Calculated properties

When RbAg2I3 (Cmcm) is calculated with DD-r2SCANH with spin-orbit coupling, the calculated energy band gap is 4.0 eV. When struvite-type TlMgPO4·6H2O is calculated with r2SCAN+rVV10, the calculated energy band gap is 5.0 eV. When MgGeF6 (R-3) is calculated with HSE06, the calculated energy band gap is 8.8 eV. When Li2CaSiSe4 (I-42m) is calculated with HSE06, the calculated energy band gap is 2.7 eV. When CaBi2O5 (Pbca) is calculated with HSE06, the calculated energy band gap is 1.7 eV. When Gd3Co2Ge4 (C2/m) is calculated with r2SCAN, the calculated energy band gap is 0.0 eV. When HfSn2O6 (P42/mnm) is calculated with r2SCAN, the calculated energy band gap is 3.1 eV. When AlCrSbO6 (P42nm) is calculated with r2SCAN, the calculated energy band gap is 0.7 eV. When Pt2S3 (R-3m) is calculated with rev-vdW-DF2, the calculated energy band gap is 0.0 eV. When double perovskite Ba2InSbO6 is calculated with HSE06, the calculated energy band gap is 2.6 eV. We ran r2SCAN on TiGeSi (Cmcm) and found that its calculated energy band gap is 0.0 eV. We ran r2SCAN on SrTi(BO3)2 (R-3) and found that its calculated energy band gap is 3.5 eV. When Sc3P (Cmcm) (no spin) is calculated with r2SCAN, the calculated energy band gap is 0.0 eV. When Pd6Au5Ge (Immm) is calculated with r2SCAN, the calculated energy band gap is 0.0 eV. We ran HSE06 on Ag2HgSiTe3Se (Cm) and found that its calculated energy band gap is 0.9 eV. We ran HSE06 on CdAl4Sb4S (I-4) and found that its calculated energy band gap is 1.7 eV. When PdAuO2 (P2/m) is calculated with HSE06 with spin-orbit coupling, the calculated energy band gap is 0.6 eV. When Sr2Mg3H10 (C2/m) is calculated with HSE06, the calculated energy band gap is 3.9 eV. When Ta2Te3 (C2/m) is calculated with HSE06 with spin-orbit coupling, the calculated energy band gap is 0.0 eV. When AlSiTe (R-3m) is calculated with HSE06, the calculated energy band gap is 1.5 eV. We ran GW (G₀W₀@r2SCAN) on rutile SnO2 (P42/mnm) and found that its calculated energy band gap is 3.4 eV. Measurements on it find a band gap of 3.6 eV (bulk). We ran HSE06 on LiBC4N4 (P-43m) and found that its calculated energy band gap is 8.0 eV. When RbNa(OH)2 (I4/mcm) is calculated with r2SCAN+rVV10, the calculated energy band gap is 4.3 eV. When BaPd3O6 (Cmmm) (NM calculation) is calculated with r2SCAN, the calculated energy band gap is 0.0 eV. We ran HSE06 on Mg2Ge2SbP3 (C2) and found that its calculated energy band gap is 1.6 eV. We ran HSE06 on Ba4InSbO8 (Cmmm) and found that its calculated energy band gap is 4.2 eV. When AgCd2InS4 (Cm) is calculated with r2SCAN+rVV10, the calculated energy band gap is 0.6 eV. When LiV2O5 (Pmn2_1) is calculated with r2SCAN+U, the calculated energy band gap is 1.3 eV. When ScAlO3 perovskite is calculated with GW (G₀W₀@r2SCAN), the calculated energy band gap is 7.7 eV. We ran r2SCAN on ZrTiAs (I4/mmm) and found that its calculated energy band gap is 0.0 eV. When Y13Co2 (P-1) is calculated with r2SCAN, the calculated energy band gap is 0.0 eV. We ran r2SCAN+U on perovskite RbMnF3 (Pm-3m) and found that its calculated energy band gap is 4.5 eV.